## V2CrMn (P4/mmm)
PBEsol results
C13: 135.4 GPa
C33: 489.0 GPa
C44: 80.45 GPa
Poisson's ratio νH in the Hill approximation: 0.309
polycrystalline P-wave velocity: 7.336 km s⁻¹
polycrystalline transverse sound velocity: 3.855 km s⁻¹